When NaEr(SO₄)₂ [P2₁/m] is calculated with r2SCAN meta-GGA, the Pugh's ratio B/G is 1.74, the longitudinal wave velocity is 4.25 km s⁻¹, the shear-wave speed cs is 2.42 km s⁻¹, the vm is 2.69 km s⁻¹, the Debye temperature is 346 K and the lower limit of lattice thermal conductivity is 0.94 W/(m K).

We ran r2SCAN meta-GGA on AlHf₃N₂ [P6₃/mmc] (remark: metallic, and in good metals electrons carry most of the heat) and found that its Pugh's ratio B/G is 1.38, its longitudinal wave velocity is 5.75 km s⁻¹, its shear-wave speed cs is 3.49 km s⁻¹, its vm is 3.86 km s⁻¹, its Debye temperature is 474 K and its lower limit of lattice thermal conductivity is 1.2 W/(m K).

We ran r2SCAN meta-GGA on Y₃FeAlS₇ [P6₃] and found that its Pugh's ratio B/G is 1.93, its longitudinal wave velocity is 5.37 km s⁻¹, its shear-wave speed cs is 2.97 km s⁻¹, its vm is 3.31 km s⁻¹, its Debye temperature is 360 K and its lower limit of lattice thermal conductivity is 0.84 W/(m K).

We ran r2SCAN meta-GGA on AgScS₂ [R3m] and found that its Pugh's ratio B/G is 3.31, its longitudinal wave velocity is 4.87 km s⁻¹, its shear-wave speed cs is 2.26 km s⁻¹, its vm is 2.55 km s⁻¹, its Debye temperature is 275 K and its lower limit of lattice thermal conductivity is 0.69 W/(m K).

When Pd₂AuF₈ [C2/m] is calculated with r2SCAN meta-GGA, the Pugh's ratio B/G is 2.65, the longitudinal wave velocity is 3.27 km s⁻¹, the shear-wave speed cs is 1.64 km s⁻¹, the vm is 1.84 km s⁻¹, the Debye temperature is 225 K and the lower limit of lattice thermal conductivity is 0.62 W/(m K).

We ran r2SCAN meta-GGA on Sc₂Rh₂Ga₃Ge [Cm] (remark: metallic, and in good metals electrons carry most of the heat) and found that its Pugh's ratio B/G is 2.64, its longitudinal wave velocity is 5.17 km s⁻¹, its shear-wave speed cs is 2.60 km s⁻¹, its vm is 2.91 km s⁻¹, its Debye temperature is 341 K and its lower limit of lattice thermal conductivity is 0.89 W/(m K).

When MoCuAl₂ [P4/mmm] is calculated with r2SCAN meta-GGA (remark: metallic, and in good metals electrons carry most of the heat), the Pugh's ratio B/G is 1.68, the longitudinal wave velocity is 6.73 km s⁻¹, the shear-wave speed cs is 3.88 km s⁻¹, the vm is 4.30 km s⁻¹, the Debye temperature is 532 K and the lower limit of lattice thermal conductivity is 1.4 W/(m K).

We ran r2SCAN meta-GGA on Ti4AuGeC2 [P-6m2] (remark: metallic, and in good metals electrons carry most of the heat) and found that its Pugh's ratio B/G is 1.95, its longitudinal wave velocity is 6.20 km s⁻¹, its shear-wave speed cs is 3.42 km s⁻¹, its vm is 3.81 km s⁻¹, its Debye temperature is 476 K and its lower limit of lattice thermal conductivity is 1.3 W/(m K).

We ran r2SCAN+U on MnSnVF₆ [P-31c] and found that its Pugh's ratio B/G is 3.73, its longitudinal wave velocity is 4.73 km s⁻¹, its shear-wave speed cs is 2.10 km s⁻¹, its vm is 2.37 km s⁻¹, its Debye temperature is 287 K and its lower limit of lattice thermal conductivity is 0.82 W/(m K).

When Ti3TaNi2 [P4/mmm] is calculated with r2SCAN meta-GGA (remark: metallic, and in good metals electrons carry most of the heat), the Pugh's ratio B/G is 4.08, the longitudinal wave velocity is 5.10 km s⁻¹, the shear-wave speed cs is 2.19 km s⁻¹, the vm is 2.48 km s⁻¹, the Debye temperature is 300 K and the lower limit of lattice thermal conductivity is 0.88 W/(m K).

When La4MgZn5 [P4/mmm] is calculated with r2SCAN meta-GGA (remark: metallic, and in good metals electrons carry most of the heat), the Pugh's ratio B/G is 2.33, the longitudinal wave velocity is 3.56 km s⁻¹, the shear-wave speed cs is 1.86 km s⁻¹, the vm is 2.08 km s⁻¹, the Debye temperature is 212 K and the lower limit of lattice thermal conductivity is 0.48 W/(m K).

When Sc₂ZrPtO [P4/mmm] is calculated with r2SCAN meta-GGA (remark: metallic, and in good metals electrons carry most of the heat), the Pugh's ratio B/G is 2.19, the longitudinal wave velocity is 5.57 km s⁻¹, the shear-wave speed cs is 2.97 km s⁻¹, the vm is 3.31 km s⁻¹, the Debye temperature is 389 K and the lower limit of lattice thermal conductivity is 1.0 W/(m K).